Calculated properties

LaAuO$_2$ [P6$_3$/mmc]; mBJ; directionally averaged hole effective mass (harmonic mean): 2.836 m_e
inverse Heusler Mn$_2$CoGe [F$\bar{4}$3m]; optB86b-vdW (remark: doubtful: it includes the strain energy of another functional's geometry); E$_{form}$: -0.16 eV/atom